First-principles data

[PBE] NbTiSn2O6 (P4/mmm): unit cell dimension a = 4.011 angstrom, c-axis length = 8.023 angstrom, mass density = 6.101 g/cc, average distance from each atom to its closest neighbor = 2.140 angstrom
[rev-vdW-DF2] CuSn3O4 (P4mm), at 1 GPa: unit cell dimension a = 3.835 angstrom, c-axis length = 8.822 angstrom, mass density = 6.188 g/cc, average distance from each atom to its closest neighbor = 2.131 angstrom, average of the 4 shortest interatomic distances from the Cu site = 1.951 angstrom